Relaxed structures from a DFT study of C on Ga's site at the As core of the Frank partial of vacancy type in GaAs (F-43m)

They can include metastable forms and reference structures, such as a clean host or a free molecule. Learned potentials proposed many of the starting structures, and made any amorphous part.

The defect in the dipole's cell (As308CGa307, charge -1), relaxed in r2SCAN:
616
Lattice="21.3215 -21.2769 -1.8854 20.0624 21.2769 1.9412 0 0 16.0337" pbc="T T T"
Ga 26.372 -11.092 0.024
As 26.329 -8.619 0.037
Ga 28.567 -7.626 0.006
Ga 7.861 -6.662 0.042
As 28.526 -5.213 0.027
Ga 24.023 -4.558 0.043
As 7.895 -4.2 0.031
Ga 30.557 -3.869 0.041
Ga 10.259 -3.668 -0.049
Ga 3.341 -2.989 0.027
As 24.098 -2.119 0.037
Ga 29.534 -1.693 0.038
Ga 26.36 -1.23 0.023
As 3.467 -0.519 0.035
As 19.102 -18.332 0.094
Ga 21.492 -17.58 0.095
As 21.596 -15.119 0.074
Ga 23.968 -14.366 0.059
Ga 16.956 -14.095 0.078
As 24.022 -11.896 0.052
As 17.017 -11.628 0.071
Ga 19.37 -10.949 0.067
Ga 12.439 -10.407 0.077
As 19.396 -8.496 0.061
As 12.453 -7.952 0.086
Ga 21.725 -7.763 0.055
Ga 14.819 -7.382 0.058
As 33.12 -7.355 0.051
Ga 35.31 -6.192 0.063
As 21.717 -5.313 0.051
As 14.841 -4.944 0.057
Ga 17.191 -4.324 0.059
As 35.297 -3.682 0.058
Ga 37.652 -2.82 0.06
As 17.235 -1.901 0.074
Ga 19.553 -1.167 0.059
Ga 12.628 -0.732 0.057
As 37.712 -0.33 0.05
As 12.646 1.613 0.798
Ga 27.524 -14.434 1.94
C 10.321 8.2 1.927
As 9.682 9.982 1.904
Ga 11.721 11.461 1.942
As 27.536 -11.882 2.031
Ga 29.732 -10.673 2.026
As 29.807 -8.185 2.009
Ga 25.188 -7.794 2.041
Ga 31.907 -6.747 2.049
As 25.167 -5.335 2.043
Ga 27.422 -4.393 2.029
As 4.489 -3.862 2.036
Ga 6.872 -3.206 2.047
As 27.72 -1.957 2.033
Ga 22.991 -1.256 2.046
As 7.119 -0.717 2.049
As 34.065 -0.283 2.044
Ga 4.755 0.257 2.021
Ga 31.869 1.003 2.031
As 22.975 1.174 2.039
Ga 25.286 1.949 2.031
Ga 18.495 2.115 2.04
As 4.904 2.725 2.002
As 32.153 3.485 2.022
Ga 7.259 3.571 2.017
Ga 34.54 4.041 2.025
As 25.288 4.357 2.02
As 18.487 4.544 2.014
Ga 27.637 4.923 2.018
Ga 20.791 5.308 2.012
As 7.56 6.006 1.974
As 34.658 6.526 2.013
As 27.725 7.356 2.005
As 14.158 7.734 1.964
As 20.843 7.745 1.991
Ga 30.105 7.861 2.008
Ga 23.158 8.474 1.996
Ga 16.387 8.627 1.989
As 30.132 10.317 1.999
As 23.19 10.915 1.984
As 16.336 11.067 1.965
Ga 25.529 11.59 1.989
Ga 18.633 11.883 1.974
As 25.56 14.034 1.978
As 18.648 14.337 1.961
Ga 20.982 15.101 1.969
As 21.037 17.556 1.959
As 22.665 -18.417 2.107
Ga 17.938 -17.48 2.097
As 25.133 -15.176 2.066
As 18.072 -15.002 2.083
Ga 20.44 -14.278 2.08
As 20.508 -11.813 2.069
As 13.56 -11.333 2.071
Ga 22.859 -11.062 2.054
Ga 15.914 -10.711 2.075
As 22.868 -8.599 2.056
As 15.933 -8.257 2.073
As 8.963 -7.577 2.054
Ga 18.285 -7.62 2.067
Ga 11.312 -6.972 2.061
As 18.298 -5.179 2.066
As 11.318 -4.488 2.061
Ga 20.617 -4.456 2.058
As 31.891 -4.235 2.05
Ga 13.721 -4.105 2.068
Ga 34.058 -2.905 2.055
As 20.68 -2.016 2.054
As 13.684 -1.698 2.073
Ga 16.067 -1.057 2.053
Ga 38.949 0.468 2.055
As 16.215 1.342 2.053
As 11.397 4.951 2.135
Ga 13.867 5.341 2.058
As 12.633 1.649 3.3
As 10.772 7.246 3.521
Ga 12.933 8.368 3.931
As 12.927 10.794 3.944
Ga 26.338 -11.089 4.031
As 26.326 -8.616 4.045
As 12.457 -7.937 4.042
Ga 28.558 -7.606 4.017
As 28.517 -5.199 4.034
Ga 3.342 -2.978 4.036
As 17.226 -1.884 4.048
Ga 29.53 -1.69 4.021
Ga 19.546 -1.158 4.044
Ga 26.362 -1.238 4.049
As 3.475 -0.504 4.015
Ga 1.147 0.391 4
As 30.53 0.506 4.04
Ga 35.357 0.533 4.041
As 26.387 1.145 4.046
Ga 21.839 2.019 4.04
Ga 14.982 2.175 3.964
As 8.505 2.621 4.007
As 35.616 3.062 4.034
Ga 3.735 3.63 3.986
As 28.727 4.117 4.042
As 21.888 4.453 4.024
Ga 31.117 4.482 4.039
As 15.088 4.566 4.012
Ga 24.202 5.188 4.037
Ga 17.374 5.373 4.015
As 31.215 6.939 4.018
Ga 33.581 7.484 4.021
As 24.27 7.617 4.002
As 17.465 7.803 4.004
Ga 26.611 8.269 3.988
Ga 19.756 8.593 4.009
As 26.648 10.701 3.987
As 19.762 11.04 3.984
Ga 29.022 11.242 4
Ga 15.159 11.82 3.968
Ga 22.084 11.792 3.988
As 22.122 14.246 3.977
As 15.168 14.294 3.956
Ga 24.472 14.95 3.986
Ga 17.481 15.15 3.965
As 17.507 17.617 3.954
Ga 19.872 18.402 3.961
As 19.96 20.876 3.95
As 19.103 -18.335 4.106
Ga 21.492 -17.581 4.11
As 21.595 -15.119 4.089
Ga 23.963 -14.361 4.072
Ga 16.957 -14.099 4.087
As 24.003 -11.893 4.065
As 17.022 -11.632 4.077
Ga 19.377 -10.95 4.076
Ga 12.447 -10.392 4.06
As 19.4 -8.497 4.07
Ga 21.731 -7.767 4.063
Ga 14.82 -7.361 4.082
As 33.083 -7.408 4.062
Ga 7.866 -6.649 4.063
Ga 35.285 -6.229 4.068
As 21.722 -5.316 4.061
As 14.836 -4.918 4.089
Ga 24.03 -4.564 4.052
Ga 17.188 -4.309 4.066
As 7.901 -4.18 4.068
Ga 30.553 -3.864 4.05
As 35.282 -3.706 4.059
Ga 37.639 -2.833 4.068
As 24.099 -2.124 4.053
Ga 12.651 -0.685 4.085
As 37.706 -0.338 4.057
Ga 8.229 0.128 4.139
As 19.531 1.275 4.072
Ga 10.915 3.43 4.063
Ga 10.264 -3.637 4.164
As 10.33 -1.211 4.796
Ga 28.603 1.826 4.799
Ga 9.508 7.515 5.689
As 7.356 6.165 5.904
As 9.596 10.016 5.922
Ga 11.711 11.381 5.943
Ga 29.713 -10.597 6.034
As 29.781 -8.131 6.042
As 4.47 -3.861 6.043
As 27.739 -1.963 6.049
Ga 4.656 0.339 6.027
Ga 31.928 0.881 6.042
As 22.925 1.164 6.042
Ga 25.208 1.908 6.037
As 4.946 2.817 5.994
As 32.151 3.42 6.031
Ga 7.374 3.622 5.998
Ga 34.526 4.031 6.037
As 25.323 4.338 6.026
As 18.467 4.554 6.04
Ga 13.869 5.125 6.038
Ga 27.657 5.058 6.023
Ga 20.779 5.295 6.029
As 34.658 6.519 6.028
As 27.712 7.455 6.012
As 14.004 7.569 5.956
As 20.866 7.736 6.008
Ga 30.109 7.881 6.015
Ga 16.26 8.543 5.989
Ga 23.176 8.478 6.009
As 30.142 10.333 6.007
As 23.199 10.918 5.994
As 16.3 11.005 5.974
Ga 25.542 11.577 5.999
Ga 18.605 11.853 5.984
As 25.57 14.029 5.992
As 18.636 14.315 5.971
Ga 20.974 15.093 5.977
As 21.036 17.553 5.967
As 22.69 -18.406 6.117
Ga 17.938 -17.478 6.106
As 25.147 -15.155 6.088
As 18.075 -14.999 6.095
Ga 20.445 -14.275 6.096
Ga 27.511 -14.327 6.052
As 20.512 -11.811 6.084
As 27.52 -11.813 6.061
As 13.551 -11.311 6.077
Ga 22.862 -11.06 6.079
Ga 15.914 -10.722 6.08
As 22.873 -8.597 6.07
As 15.936 -8.273 6.074
Ga 25.195 -7.798 6.061
As 8.983 -7.582 6.061
Ga 18.284 -7.619 6.073
Ga 11.365 -7.088 6.071
Ga 31.898 -6.74 6.062
As 25.171 -5.338 6.058
As 18.292 -5.179 6.069
As 11.408 -4.658 6.071
Ga 20.612 -4.46 6.063
Ga 27.428 -4.4 6.052
As 31.887 -4.228 6.06
Ga 13.73 -3.967 6.079
Ga 6.832 -3.168 6.06
Ga 34.07 -2.924 6.064
As 20.648 -2.021 6.059
As 13.82 -1.505 6.096
Ga 22.966 -1.267 6.053
Ga 16.175 -0.998 6.062
As 6.913 -0.64 6.075
As 34.124 -0.315 6.053
Ga 38.954 0.463 6.064
As 16 1.407 6.085
Ga 18.348 2.13 6.055
As 12.036 3.515 6.236
As 10.367 -1.18 7.326
Ga 28.602 1.829 7.272
As 10.671 6.928 7.747
Ga 8.321 0.222 7.947
Ga 12.811 8.239 7.936
As 12.886 10.703 7.947
As 7.915 -4.178 8.041
Ga 10.273 -3.612 7.971
Ga 3.352 -2.959 8.045
Ga 26.362 -1.236 8.043
Ga 1.156 0.401 8.036
As 30.525 0.507 8.04
As 26.387 1.147 8.031
As 19.535 1.273 8.032
Ga 21.842 2.018 8.045
As 8.581 2.824 8.02
As 35.618 3.059 8.042
Ga 3.771 3.648 8.002
As 28.726 4.124 8.01
As 21.891 4.452 8.034
Ga 31.118 4.483 8.018
Ga 24.203 5.187 8.013
As 31.215 6.94 8.018
Ga 33.577 7.499 8.025
As 24.274 7.616 8.016
As 17.447 7.796 7.99
Ga 26.614 8.267 8.035
Ga 19.742 8.59 7.997
As 26.649 10.699 8.014
As 19.762 11.037 7.987
Ga 29.021 11.241 8.011
Ga 15.121 11.78 7.967
Ga 22.084 11.791 7.994
As 22.119 14.245 7.984
As 15.149 14.267 7.961
Ga 24.468 14.95 7.989
Ga 17.468 15.138 7.97
As 17.503 17.61 7.961
Ga 19.874 18.405 7.969
As 19.983 20.881 7.961
As 19.109 -18.331 8.111
Ga 21.502 -17.575 8.116
As 21.609 -15.113 8.103
Ga 23.983 -14.352 8.108
Ga 16.958 -14.093 8.096
As 24.017 -11.886 8.092
As 17.022 -11.627 8.087
Ga 26.356 -11.078 8.098
Ga 19.376 -10.947 8.086
Ga 12.441 -10.402 8.092
As 26.327 -8.61 8.077
As 19.401 -8.493 8.078
As 12.456 -7.945 8.099
Ga 21.733 -7.764 8.076
Ga 28.562 -7.611 8.078
Ga 14.82 -7.369 8.066
As 33.08 -7.42 8.063
Ga 7.872 -6.646 8.056
Ga 35.28 -6.237 8.077
As 21.722 -5.313 8.068
As 28.518 -5.202 8.067
As 14.838 -4.928 8.058
Ga 24.031 -4.564 8.064
Ga 17.187 -4.306 8.071
Ga 30.554 -3.867 8.069
As 35.281 -3.712 8.073
Ga 37.637 -2.837 8.077
As 24.098 -2.123 8.055
As 17.22 -1.882 8.085
Ga 29.533 -1.692 8.057
Ga 19.542 -1.16 8.073
Ga 12.677 -0.564 8.096
As 3.491 -0.476 8.056
As 37.705 -0.341 8.069
Ga 35.357 0.531 8.065
Ga 10.699 4.421 8.068
As 15.079 4.548 8.084
Ga 17.36 5.366 8.06
Ga 14.91 2.149 8.206
As 12.551 1.769 8.887
Ga 9.486 7.591 9.77
As 14.07 7.698 9.946
As 9.553 10.052 9.935
Ga 11.7 11.365 9.944
As 4.505 -3.847 10.044
Ga 6.89 -3.177 10.041
As 7.165 -0.669 10.021
Ga 4.807 0.311 10.033
Ga 31.869 1.002 10.049
As 22.973 1.175 10.05
Ga 25.284 1.948 10.045
As 4.97 2.808 10.024
As 32.153 3.484 10.038
Ga 7.378 3.601 10.016
Ga 34.539 4.041 10.041
As 25.287 4.356 10.035
Ga 27.636 4.923 10.034
Ga 20.793 5.307 10.041
As 7.386 6.169 9.959
As 34.66 6.527 10.03
As 27.729 7.356 10.022
As 20.847 7.745 10.011
Ga 30.108 7.861 10.025
Ga 23.162 8.477 10.014
Ga 16.321 8.609 9.978
As 30.136 10.317 10.015
As 23.198 10.92 10.001
As 16.32 11.05 9.973
Ga 25.537 11.597 10.006
Ga 18.623 11.876 9.984
As 25.572 14.043 9.994
As 18.646 14.332 9.976
Ga 20.983 15.106 9.984
As 21.046 17.565 9.977
As 22.689 -18.407 10.122
Ga 17.938 -17.478 10.111
As 25.183 -15.164 10.114
As 18.075 -15 10.101
Ga 20.445 -14.276 10.105
Ga 27.57 -14.344 10.123
As 20.508 -11.811 10.093
As 27.572 -11.831 10.109
As 13.56 -11.333 10.084
Ga 22.858 -11.06 10.095
Ga 15.914 -10.709 10.087
As 22.871 -8.597 10.083
As 15.933 -8.255 10.08
As 29.809 -8.187 10.08
Ga 25.193 -7.797 10.088
As 8.967 -7.578 10.066
Ga 18.283 -7.615 10.08
Ga 11.314 -6.968 10.073
Ga 31.902 -6.762 10.076
As 25.168 -5.337 10.074
As 18.295 -5.174 10.075
As 11.323 -4.483 10.07
Ga 20.615 -4.454 10.071
Ga 27.424 -4.398 10.075
As 31.894 -4.246 10.068
Ga 13.728 -4.098 10.073
Ga 34.055 -2.913 10.071
As 20.675 -2.013 10.066
As 27.719 -1.961 10.063
As 13.686 -1.698 10.072
Ga 22.988 -1.255 10.06
Ga 16.063 -1.049 10.085
As 34.063 -0.287 10.06
Ga 38.949 0.468 10.069
As 16.225 1.347 10.081
Ga 18.499 2.113 10.062
As 18.492 4.542 10.059
Ga 13.955 5.303 10.102
Ga 29.822 -10.676 10.169
As 11.537 4.823 10.463
As 12.717 1.537 11.43
As 10.82 6.91 11.686
Ga 12.859 8.335 11.924
Ga 3.349 -2.974 12.038
Ga 29.534 -1.696 12.037
As 3.486 -0.496 12.003
Ga 1.158 0.399 12.009
Ga 15.023 2.163 12.016
As 8.542 2.572 12.039
As 35.616 3.062 12.049
Ga 3.77 3.638 12.025
As 21.896 4.452 12.046
As 31.215 6.938 12.035
Ga 33.581 7.484 12.036
As 24.273 7.618 12.018
As 17.429 7.804 12.002
Ga 26.614 8.269 12.004
Ga 19.732 8.592 12.011
As 26.65 10.701 12.003
As 12.9 10.772 11.961
As 19.759 11.041 11.993
Ga 29.024 11.241 12.015
Ga 15.137 11.801 11.971
Ga 22.084 11.795 12
As 15.159 14.279 11.967
As 22.128 14.251 11.989
Ga 24.479 14.959 11.997
Ga 17.474 15.144 11.976
As 17.505 17.613 11.968
Ga 19.871 18.405 11.974
As 19.963 20.881 11.965
As 19.106 -18.331 12.117
Ga 21.496 -17.582 12.123
As 21.608 -15.12 12.108
Ga 23.985 -14.367 12.118
Ga 16.953 -14.098 12.101
As 24.014 -11.897 12.099
As 17.016 -11.631 12.092
Ga 26.358 -11.106 12.112
Ga 19.369 -10.948 12.094
Ga 12.446 -10.396 12.073
As 26.337 -8.627 12.089
As 19.394 -8.495 12.085
As 12.457 -7.943 12.053
Ga 21.724 -7.763 12.083
Ga 28.581 -7.63 12.094
Ga 14.821 -7.37 12.093
As 33.1 -7.407 12.074
Ga 7.861 -6.658 12.069
Ga 35.29 -6.223 12.082
As 21.716 -5.313 12.076
As 28.526 -5.217 12.079
As 14.839 -4.931 12.094
Ga 24.023 -4.557 12.073
Ga 17.189 -4.317 12.083
As 7.896 -4.191 12.065
Ga 30.557 -3.872 12.072
As 35.287 -3.702 12.072
Ga 37.642 -2.829 12.082
As 24.095 -2.119 12.069
As 17.231 -1.893 12.067
Ga 19.55 -1.162 12.063
Ga 26.359 -1.234 12.067
Ga 12.665 -0.776 12.126
As 37.707 -0.335 12.071
Ga 8.229 0.083 12.147
As 30.531 0.502 12.057
Ga 35.357 0.533 12.054
As 26.386 1.148 12.061
As 19.545 1.27 12.088
Ga 21.849 2.018 12.057
As 28.728 4.116 12.058
Ga 31.118 4.482 12.054
As 15.078 4.556 12.108
Ga 24.207 5.189 12.055
Ga 17.368 5.372 12.062
Ga 10.262 -3.668 12.177
Ga 10.993 3.161 12.184
As 10.327 -1.253 12.819
Ga 28.604 1.824 12.815
Ga 29.845 -10.79 13.946
As 9.816 9.749 13.908
Ga 4.63 0.291 14.043
As 4.939 2.753 14.029
As 32.15 3.42 14.047
Ga 7.368 3.491 14.044
As 25.329 4.34 14.043
Ga 27.662 5.058 14.04
Ga 20.788 5.298 14.05
As 7.415 5.984 14
As 34.655 6.519 14.043
As 27.712 7.454 14.029
As 13.994 7.657 13.966
As 20.855 7.738 14.011
Ga 30.109 7.88 14.032
Ga 23.168 8.477 14.018
Ga 16.262 8.58 13.995
As 30.14 10.331 14.023
As 23.194 10.917 14.007
As 16.304 11.034 13.984
Ga 11.668 11.379 13.967
Ga 25.537 11.573 14.012
Ga 18.61 11.864 13.992
As 25.565 14.023 14.004
As 18.641 14.324 13.983
Ga 20.978 15.098 13.989
As 21.042 17.558 13.978
As 22.676 -18.419 14.129
Ga 17.937 -17.479 14.12
As 25.183 -15.187 14.11
As 18.07 -15 14.107
Ga 20.438 -14.278 14.105
As 27.59 -11.916 14.08
As 20.504 -11.812 14.098
As 13.547 -11.313 14.093
Ga 22.853 -11.06 14.095
Ga 15.91 -10.724 14.097
As 22.866 -8.595 14.085
As 15.932 -8.276 14.092
As 29.844 -8.261 14.075
Ga 25.185 -7.79 14.076
As 8.976 -7.588 14.075
Ga 18.28 -7.625 14.09
Ga 11.362 -7.112 14.085
Ga 31.904 -6.761 14.073
As 25.166 -5.331 14.074
As 18.291 -5.186 14.086
As 11.408 -4.688 14.084
Ga 20.609 -4.461 14.081
Ga 27.422 -4.388 14.069
As 31.897 -4.24 14.075
Ga 13.739 -4.024 14.098
As 4.454 -3.882 14.051
Ga 6.817 -3.216 14.063
Ga 34.073 -2.924 14.078
As 20.651 -2.024 14.076
As 27.737 -1.954 14.064
As 13.839 -1.575 14.118
Ga 22.967 -1.264 14.07
Ga 16.188 -1.028 14.092
As 6.881 -0.708 14.059
As 34.126 -0.315 14.068
Ga 38.959 0.468 14.074
Ga 31.929 0.881 14.057
As 22.93 1.165 14.061
As 16.044 1.38 14.105
Ga 25.211 1.911 14.054
Ga 18.383 2.125 14.077
Ga 34.525 4.032 14.052
As 18.477 4.551 14.068
Ga 13.815 5.239 14.083
Ga 9.876 6.596 14.11
Ga 27.61 -14.469 14.195
As 11.447 4.471 14.205
As 10.315 -1.249 15.344
Ga 28.604 1.828 15.289
Ga 8.213 0.084 15.983
As 26.388 1.152 16.049
Ga 3.753 3.619 16.027
As 28.728 4.123 16.028
As 21.901 4.451 16.05
Ga 31.119 4.483 16.035
Ga 24.21 5.188 16.03
As 31.214 6.94 16.035
Ga 33.576 7.498 16.041
As 24.268 7.617 16.029
As 17.442 7.807 15.996
Ga 26.609 8.265 16.049
Ga 12.955 8.417 16.014
Ga 19.741 8.588 16.006
As 26.643 10.696 16.029
As 12.933 10.833 15.975
As 19.754 11.036 16
Ga 29.015 11.236 16.026
Ga 15.163 11.838 15.991
Ga 22.077 11.785 16.008
As 22.11 14.237 15.998
As 15.175 14.31 15.979
Ga 24.457 14.934 16.001
Ga 17.487 15.16 15.985
As 17.514 17.626 15.975
Ga 19.882 18.411 15.981
As 19.988 20.884 15.968
Ga 1.147 0.39 16.05
As 30.528 0.506 16.056
Ga 35.359 0.531 16.08
As 19.548 1.266 16.057
Ga 21.852 2.017 16.066
As 8.492 2.568 16.093
As 35.616 3.059 16.057
As 15.023 4.579 16.087
Ga 17.334 5.377 16.06
Ga 14.985 2.186 16.182
Ga 10.895 3.349 16.289
As 10.89 7.182 16.45
